AgGa₂Al₃(010) surface [C2/m], 8.7 Å thick film by DFT-LDA -> work function 4.0 eV
TiPd₂ [I4/mmm] by GGA-PBEsol (remark: doubtful: it relaxed to a cell whose proportions differ from the given one's by over 8%) -> volume 15 Å³ per atom